First-principles data

Hdmap adsorbed on Al/Cu-terminated θ-CuAl2(101), Hdmap: 1-dimethylamino-2-propanol | rev-vdW-DF2 (remark: this method missed its lab check) | ΔE<sub>ads</sub> (negative for stable adsorption) -1.43 eV | formation energy (gas-phase reference states: CH<sub>4</sub>, H<sub>2</sub>O, NH<sub>3</sub>, H<sub>2</sub>) 3.08 eV